First-principles data

When the (110) Si4TaZr surface (F222, no. 22) (8.5 Å film) is calculated with DFT (PBEsol), the avg. NN distance r_NN is 2.546 Å, the film thickness t from the outermost nuclear positions is 7.707 Å and the minimum interatomic distance is 2.474 Å.
We ran PBE+D3(BJ) on a neutral fluorine monovacancy (V(F)) in rutile magnesium fluoride (24-atom cell, F-rich) (remark: doubtful: a missing or small moment may come from starting with too little spin, or none) and found that its formation energy E_f is 7.56 eV.
When the (010) NbP3Ta2 surface (Amm2, no. 38) (9.9 Å film) is calculated with DFT (PBEsol) (remark: doubtful: the cells may differ in a second way, such as a distortion that only some of them made, so their differences needn't come from the stated change), the WF is 4.30 eV.
As measured, GaP (F-43m) has a smallest direct gap of 2.9 eV (sphalerite). When gallium phosphide is calculated with PBE0@PBE, the theoretical direct band gap is 3.139 eV.
We ran DFT (PBEsol) on BAlAsSb (Pmm2) and found that its average DOS within approximately ±0.4 eV of the Fermi level is 0.114 states/eV per atom.
When ordered AlP0.75As0.25 (R3m, no. 160) is calculated with r2SCAN meta-GGA, the hole eff. mass (directional harmonic avg.) is 0.365 m_e.
When a nanosheet of Se4SnTi (C2/m, no. 12) (2 layers) is calculated with PBE+D3(BJ), the avg. NN distance r_NN is 2.591 Å, the thickness d from the bottommost to the topmost atom is 9.210 Å and the mean interlayer d-spacing is 6.004 Å.
When a nanosheet of SSeW (P-3m1, no. 164) (3 layers) is calculated with r2SCAN meta-GGA (remark: doubtful), the ionisation energy is 5.34 eV.